V₂In₂N [R-3m] | PET-MAD-S 1.6 (machine-learned potential) | E_form -0.59 eV atom⁻¹
K₂NaLiZn₂O₄ [Cm] | r2SCAN | E_form -1.56 eV atom⁻¹